Computed values

Q: What does HSE06 on r²SCAN geometries give for Zn2SnO4 (P4122) with Ta on 12.5% of the Zn sites (3.1×10²¹ cm⁻³) (periodic array of neutral dopants, site beside 6 O, at the undoped r2SCAN lattice, site symmetry 1, no spin-orbit coupling) (remark: not checked against measurements)?
A: The calculated mean energy of the third-lowest majority-spin in-gap impurity band relative to the VBM is 3.65 eV, the calculated bottom of the third-lowest majority-spin impurity band in the gap (above the valence band edge) is 3.53 eV, the calculated top of the third-lowest majority-spin impurity band in the gap (above the valence band edge) is 3.73 eV, the electron filling of the third-lowest in-gap impurity band in the majority-spin channel is 100 %, the share on Ta of the third-lowest majority-spin impurity band in the gap is 72 % and the share on Ta's neighbors of the third-lowest majority-spin impurity band in the gap is 15 %.

Q: What does RPBE-D3//r²SCAN+rVV10 give for SiMe4 adsorbed on bare rutile SnO2(110) (coverage 0.78 per nm², intact) (remark: not checked against measurements; depends on the slab's thickness)?
A: The adsorption energy E_ads (negative = exothermic) is -0.81 eV.

Q: What does HSE06 hybrid DFT give for Hg replacing Ge (HgGe) in rutile germanium dioxide in #136 (charge -1, spin 1/2, about D2h symmetry, nucleus: Hg with 6 O at 2.09 to 2.15 Å, part of the defect and with the most spin)?
A: The spin-up minus spin-down electron count in the atom's Voronoi cell is 0.312 electrons, the spin-up minus spin-down s occupation in the atom's PAW sphere is -0.022 electrons, the p contribution to the site's PAW-sphere spin magnetisation is -0.020 electrons and the d-orbital spin population in the atom's PAW sphere is 0.333 electrons.

Q: What does rev-vdW-DF2 give for the reaction HCl* → Cl* + H* on Ni-terminated δ-Ni2Si(100) (axes b < a < c) precovered with 2.9 PF3 per nm² (1.05 nm² cell) (remark: not checked against measurements)?
A: The reaction energy with each species adsorbed separately is -1.01 eV.

Q: What does HSE06-D3(BJ)//r²SCAN+rVV10 with a CCSD(T) cluster correction give for the reaction N-H* + GaMe3 → N-GaMe2* + CH4 (first ligand exchange) on α-cristobalite SiO2(101) with 4.9 NH2 per nm² (1.63 nm² cell) (remark: not checked against measurements; the surface is metastable, as it has a lower form)?
A: The adsorption energy prior to reaction (negative values indicate binding) is -1.20 eV, the ΔE from infinitely separated reactants to infinitely separated products is -1.19 eV, the reaction energy ΔE from non-interacting reactants to adsorbed products, desorption not included is -1.42 eV and the energy required to desorb the gaseous product is 0.22 eV.

Q: What does PBEsol ΔSCF on r²SCAN geometries give for a pair made of a P-on-In antisite defect and a vacant In site (PIn–VIn) in zinc-blende indium phosphide (charge -1, atom: P with 4 P at 2.18 to 2.26 Å, part of the defect) (remark: such values missed their lab check, which had only other elements; one k-point can split like atoms by about 0.3 eV)?
A: The change in phosphorus 2p binding energy from its perfect-crystal value is 2.57 eV.

Q: What does HSE06 hybrid DFT give for a Ga dangling bond (backed by three N) with added O near the interface of Si3N4 on the polar faces of GaN (0.6 Å into the GaN from interface 1, the Ga face, (0001), of GaN against Si3N4) (remark: one site in one model; the passivant also bonds to other atoms)?
A: The net spin moment, q = -1 is 0.00 μB, the d_min of the O atom (bond to Si, q = -1) is 1.601 Å and the partial charge of the oxygen atom from intrinsic atomic orbitals, charge state -1 is -0.87 e.

Task: estimate the r²SCAN+rVV10 on rescaled r²SCAN geometries result for S migration by the interstitial mechanism in WC in P-6m2 (at rest S takes a site of C and pushes that atom out) (remark: not checked against measurements; the small cell strains the saddle, raising its energy; a lower path may have been missed).
Answer: activation energy for migration in the (001) plane neglecting zero-point energy 4.24 eV and energy barrier to diffusion parallel to the (001) plane with zero-point vibrational energy from r2SCAN 4.21 eV

Q: What does HSE06 hybrid DFT give for a pair made of F replacing O and F at an interstitial site (F_O–F_i) in monoclinic zirconia (charge -1, spin 1/2, on the O site with 3 Zr at a mean 2.09 Å, about C1 symmetry, nucleus: O with 4 Zr at 2.17 to 2.30 Å, 2.19 Å from the atom with the most spin)?
A: The ¹⁷O Fermi contact term is 2.26 MHz, the uniaxial hyperfine constant b of the oxygen-17 nucleus (A∥ = a + 2b) is -4.06 MHz, the ¹⁷O quadrupole coupling constant is -0.27 MHz, the ηQ is 0.87, the spin-up minus spin-down electron count in the atom's Voronoi cell is 0.049 electrons and the p contribution to the site's PAW-sphere spin magnetisation is 0.008 electrons.

Q: What does HSE06 on r²SCAN geometries give for an In atom (bonded to 5 O; 3.01 Å from the defect) at an O vacancy (charge 0; the missing O was bonded to 2 In and 1 Ga; nearest metals Ga at 1.7 Å, In at 1.9 Å, In at 2.4 Å, In at 3.0 Å and Ga at 3.1 Å) in amorphous InGaO_x (In/Ga = 2/1) (remark: such values missed their lab check, which had only other elements; a learned potential made the glass; the sign means little, as η is near 1)?
A: The ¹¹⁵In quadrupolar coupling constant C_Q is -220 MHz.

Task: estimate the r²SCAN+rVV10 result for the band of the Al-N stretch of NH2 bonded to Al and Hf (one mode per cell) at the reacting site before the step N-H* + N-Hf(NH2)3* → (N)2Hf(NH2)2* + NH3 (earlier: HfCl4 binds at N-H and loses Cl as HCl, then NH3 replaces the grafted group's Cl with NH2, releasing HCl (three times)) on (10-10) face of AlN whose topmost Al atoms each carry one NH2 and whose topmost N atoms each carry one H (0.9 nm² cell).
Answer: vibrational frequency in the harmonic approximation 679 cm⁻¹

Q: What does r2SCAN meta-GGA give for a free-standing 1.07 nm thick (10-11) film of VSi2 in P6222 (23 atomic layers, both faces Si-terminated and cut 0.60 Å above the next Si layer) (remark: magnetic here, unlike the bulk, perhaps spuriously; functionals differ widely on its moments)?
A: The largest atomic moment, m_max is 0.30 μB, the lowest signed atom-resolved magnetic moment (positive along the largest moment) is -0.01 μB and the net magnetic moment per 29-atom cell (sum of atomic moments) is 1.08 μB.